We ran PBEsol on AlGa2YN4 (space group Pm, No. 6) (+1.6% uniaxial strain along [100]) and found that its maximum distance from N to its first-shell neighbors is 2.284 Å and its ⟨ε⊥⟩ is -0.455 %.
When AlB3N4 (space group Amm2, No. 38) (at 1 GPa) is calculated with rVV10, the maximum distance from N to its first-shell neighbors is 1.668 Å and the relative change in volume ΔV/V0 is -2.610 %.